Computed values

- MoS2 (2H polytype, P63/mmc) containing 3.7×10²⁰ Cl atoms per cm³ on 1% of its S lattice sites, 3D bulk layered phase, charge-neutral ordered dopants, undoped r2SCAN+rVV10 cell, dopant site with only a mirror plane (m), no spin-orbit: r2SCAN on r2SCAN+rVV10 geometries (remark: not checked against measurements; another form is close in energy, and other methods may prefer it) M_rms·V_cell for dopant scattering of electrons (q = 0.79 Å⁻¹, states 0.01 eV from E_c) 47 eV Å³
- Pca2₁ ZrO2 with 12.5% Pr on cation sites, compensated by vacancies on 3.12% of O sites, cell and ions relaxed to zero stress, single Zr28Pr4O62 SQS cell: HSE (remark: not checked against measurements; the polar phase is strongly distorted) Hill-averaged bulk modulus 182 GPa, polycrystalline shear modulus in the Hill approximation 82 GPa
- bixbyite indium oxide in Ia-3, vacancy–magnesium defect pair (Va_In–Mg_In), on In bonded to 6 O at 2.18 Å on average and In bonded to 6 O at 2.19 Å on average, magnetization 2 μB per cell at charge 0 and 1 μB per cell at charge -1: HSE offset ΔQ of the potential energy curve minima for charge states 0 and -1 4.56 amu^½ Å, maximum displacement of any atom between the q = 0 and q = -1 geometries 0.61 Å
- amorphous mixed oxide of indium, gallium and zinc in the atomic proportions 1:3:6, Zn atom (neighbours O at 1.92, 1.96, 2.05 and 2.13 Å; nearest metal Zn at 2.59 Å; 3.98 Å from the defect) at interstitial H (charge +1; as a hydroxyl; nearest metals Zn at 2.3 Å, Zn at 2.4 Å, Ga at 2.5 Å, Zn at 2.6 Å and Ga at 2.7 Å): LAK on r2SCAN geometries (remark: such values missed their lab check; a learned potential made the glass; the sign means little, as η is near 1) ⁶⁷Zn quadrupole coupling constant (C_Q) 22.0 MHz, EFG tensor asymmetry 0.94
- Ge–Si scission in SiGe by F⁻(aq) with NH4⁺(aq) (cluster model: Ge(SiH3)2(OH)-SiH3), 3 additional explicit water molecules, 1 M preassociated etchant, direct pathway without adduct formation: ωB97M-V/C-PCM//B3LYP-D4 (remark: this method missed its lab check; the change with temperature is unreliable; rough, as its top isn't a saddle; ωB97M-V's barriers for Ge and SiGe are far above those from measured etch rates) log₁₀(k_TST/s⁻¹) per bond (80 °C, [preassociated etchant] = 1 M) -10.0
- interstitial In near the interface of amorphous SiO2 on amorphous InGaZnO4 (model 2), 0.6 Å into the amorphous SiO2 from interface 1, bonded to 6 O at charge +3, bonded to 6 O at charge +1: HSE (remark: one site in one model) total spin moment in charge state +2 1 μ_B, shortest bond distance from the In atom, to a neighbouring O, charge state +2 2.113 Å, IAO-based partial atomic charge on In at total charge +2 1.26 e, largest atomic Hirshfeld spin population, on In, charge state +2 0.48 μ_B
- copper at the coincidence-lattice interface between Ir(111) and the N-terminated (000-1) face of wurtzite-structure AlN, solute coverage 1 atom per 0.77 nm², 4:3 coincidence cell, 30° rotation, AlN strained 1% and 1%: RPBE (remark: not checked against measurements; an idealized interface, with no sites tried inside the AlN) ΔE_seg for the most stable segregation site, bulk Ir substitutional reference (negative = attractive) -0.47 eV
- H atom adsorbed on Ir(111) at a N precoverage of 3.9 nm⁻², A = 1.03 nm²: rev-vdW-DF2 net atoms-in-molecules (AIM) charge of the adsorbate -0.05 e, adsorption-induced work function change 0.00 eV, highest adsorbate normal-mode frequency (harmonic approximation) 2123 cm^-1
- cubic calcium fluoride, sodium–lanthanum defect pair (Na_Ca–La_Ca), minimum-energy configuration at every charge state: r²SCAN (remark: not checked against measurements) Ω_rel for q = +1 with E_F at the valence-band maximum 12.1 Å³, Ω_rel for q = +1 with E_F at the conduction-band minimum 22.8 Å³
- gas-phase dissociative electron attachment e⁻ + MoO2H(iPr-amd) → MoO2(iPr-amd) + H⁻, iPr-amd: N,N'-diisopropylacetamidinato: PBE0-D3(BJ)//ωB97X-D3(BJ) (remark: not checked against measurements) thermodynamic threshold energy at 0 K 1.74 eV
- gallium nitride (GaN) in P63mc, primary Ga recoil, wurtzite-type, 192-atom supercell at 0 K, recoil atom 4-fold coordinated by N, launched along [0.91 -0.22 -0.69 -1], 48° from head-on with a bonding partner, N atom 4.5 Å along the launch line and 0.9 Å off it: r2SCAN molecular dynamics (remark: not checked against measurements; from the kinematics of one head-on collision with a free atom) E_min of Xe ions to transfer E_d (any surviving defect) 31.3 eV, threshold electron energy for any lasting knock-on damage 577 keV
- amorphous HfO2 on amorphous In3GaZn2O8, Zn atom (bonded to 4 O at 1.90 to 2.12 Å; 2.1 Å from the defect's centre; 5.5 Å into the amorphous In3GaZn2O8 from the interface) at an O vacancy (charge +2; 4.0 Å into the amorphous In3GaZn2O8 from the interface) in a stack: r2SCAN ΔSCF on HSE06 geometries (remark: atoms' shifts narrowly missed their lab check; one small model of the interface; atoms move off their sites; the defect has rebonded away from its first site) ΔE_B(Zn 2p) relative to the same atom in the defect-free system 0.80 eV
- IGZO (InGaZnO4) in P2/m, nitrogen–magnesium defect pair (N_O–Mg_Zn), ordered cation arrangement, O site bonded to 2 Ga and 2 Zn at 2.03 Å on average, net magnetization 1 μB (q = 0), 0 μB (q = -1): r²SCAN (remark: the pair isn't bound at some charges; from an extrapolated curve; such barriers missed their lab check, and real ones can be far lower) classical hole capture barrier at charge -1 from the configuration coordinate diagram 0.02 eV
- amorphous Ta2O5 with 4.7 OH per nm², Cl atom (no bond to the surface; accepting 3 H bonds from O) of reacted SiMe3Cl (split into C3H9Si (on O) and Cl (with no bond to the surface)), coverage 0.79 per nm²: PBEsol ΔSCF on r2SCAN+rVV10 geometries (remark: not checked against measurements; one small patch, and a learned potential made the glass; the surface is metastable, as it has a lower form; other products may be lower) ΔBE(Cl 2p3/2) relative to gas-phase (CH3)3SiCl (Cl bonded to Si) -3.17 eV
- c-boron nitride, native nitrogen interstitial, total magnetic moment 1 μB for q = 0 and 0 μB for q = -1: HSE (remark: such values missed their lab check) Franck–Condon shift d_FC in charge state 0, from the geometry of charge state -1 0.68 eV, Huang–Rhys factor in charge state 0, starting from the geometry of charge state -1 5.9, effective harmonic phonon energy of the q = 0 potential energy curve in the 0/-1 configuration coordinate diagram 107 meV, Franck–Condon shift d_FC in charge state -1, from the geometry of charge state 0 0.72 eV, Huang–Rhys factor in charge state -1, starting from the geometry of charge state 0 6.1, effective harmonic phonon energy of the q = -1 potential energy curve in the 0/-1 configuration coordinate diagram 109 meV
- diamond cubic Si in Fd-3m, Au on Si's site next to Sn on Si's site, net spin 2 μB at charge +1 and 1 μB at charge 0: HSE (remark: the spin is unsure; such values missed their lab check) Franck–Condon shift d_FC in charge state +1, from the geometry of charge state 0 0.15 eV, Huang–Rhys factor in charge state +1, starting from the geometry of charge state 0 9.5, effective harmonic phonon energy of the q = +1 potential energy curve in the +1/0 configuration coordinate diagram 15 meV, Franck–Condon shift d_FC in charge state 0, from the geometry of charge state +1 0.15 eV, Huang–Rhys factor in charge state 0, starting from the geometry of charge state +1 9.7, effective harmonic phonon energy of the q = 0 potential energy curve in the +1/0 configuration coordinate diagram 15 meV
- Al(C2H5)2Cl adsorbed on Al-terminated Ni2Al3(10-11): r2SCAN+rVV10//rev-vdW-DF2 (remark: the same calculation in rev-vdW-DF2 missed its lab check) adsorbate binding energy (negative = attractive) -1.91 eV, formation energy (reference phases: Al(s), CH4(g), HCl(g), H2(g)) 0.11 eV
- ferroelectric orthorhombic hafnium oxide, zirconium–scandium defect pair (Zr_Hf–Sc_Hf), charge 0, spin 1/2, about C1 symmetry, nucleus: Sc with 7 O at 2.11 to 2.30 Å, part of the defect, 2.16 Å from the atom with the most spin: PBEsol on HSE06 geometries (remark: transition-metal guests' couplings missed their lab check; the electron may be partly the host's own) isotropic ⁴⁵Sc hyperfine coupling constant A_iso -10.1 MHz, anisotropic hyperfine constant b of ⁴⁵Sc (A∥ = a + 2b) -0.30 MHz
- Ga-Zn-O in the amorphous phase (Ga:Zn at. ratio 5:1), Ga atom (neighbours O at 1.82, 1.84 and 1.85 Å; H at 1.62 Å; nearest metal Ga at 3.11 Å; 1.62 Å from the defect) at an O vacancy holding one H (charge -1; as H on metal; the missing O was bonded to 3 Ga; nearest metals Ga at 1.8 Å, Ga at 1.8 Å, Ga at 2.5 Å, Ga at 3.4 Å and Ga at 3.7 Å): LAK ΔSCF on r2SCAN geometries (remark: not checked against measurements; a learned potential made the glass; metals trap two of the electrons; without the cell's charged background, about 0.2 eV higher per unit of positive charge) Ga 2p XPS binding energy shift vs. the mean over Ga atoms in the defect-free film -0.07 eV
- orthorhombic antipolar HfO2 (space group No. 61, Pbca) containing potassium on 6.25% of its cation sites and charge-balancing oxygen vacancies on 4.69% of its O sites, cell and ions relaxed to zero stress, single Hf30K2O61 SQS cell: GGA-PBEsol (remark: not checked against measurements) pseudocubic lattice parameter, shortest axis 4.984 Å, intermediate pseudocubic lattice constant 5.111 Å, long-axis lattice parameter of the pseudocubic cell 5.235 Å
- migration of F along a Σ3 [1-10](111) symmetric tilt grain boundary in fcc-Cu: RPBE (remark: the same calculation in r2SCAN missed its lab check) diffusion activation energy along [1-10], including any defect formation 1.02 eV, diffusion activation energy along [11-2], including any defect formation 1.02 eV, minimum activation energy over directions, referenced to bulk diffusion -0.02 eV, activation energy in the easiest direction minus the bulk value, plus the segregation energy -0.02 eV
- near-interface carbon interstitial in SiO2/4H-SiC(11-20), 0.7 Å from interface 2 inside 4H-SiC, 1 C + 3 Si bonds in charge state +2, 1 C + 3 Si in charge state -2: HSE (remark: one site in one model; the defect moves or rebonds away from this site) total spin moment in charge state 0 0.00 μ_B, closest-neighbor bond length of the C atom, to another C, charge state 0 1.597 Å, IAO-based partial atomic charge on C at total charge 0 -0.78 e
- Si-O bond breaking by HF(aq) in SiO2 modeled as a Si(OH)2F-OSi(OH)3 cluster, plus 2 explicit H2O, etchant conc. 1 M, proceeding associatively: PBE0-D3(BJ)/SMD//B3LYP-D4 (remark: this method missed its lab check) complexation free energy at 25 °C (reactant complex minus separated reactants) 8.0 kJ/mol, free energy of TS1 (Si–F formation with H transfer) relative to the isolated reactants at 25 °C 42.0 kJ/mol, relative Gibbs energy of intermediate 1 (adduct, 25 °C, separated reactants = 0) 30.0 kJ/mol, ΔG‡(TS2, H transfer) measured from the separated reactants at 25 °C 39.2 kJ/mol, Gibbs free energy change from the separated reactants to the second intermediate, an adduct, at 25 °C 36.3 kJ/mol, ΔG(TS3, Si–O cleavage) vs. separated reactants at 25 °C 41.3 kJ/mol
- wurtzite Al0.75Sc0.25N with Hf on 6.25% of the cation sites and compensating vacancies on 2.08% of the cation sites, (0001) film at +2% biaxial strain, one quasi-random Al32Sc12Hf3N48 cell, lowest unconstrained path found for polarization reversal in 48 formula units: HSE06 on r2SCAN+rVV10 geometries (remark: not checked against measurements) transition-state energy for polarization switching, relative to the initial polar state 36.1 meV per formula unit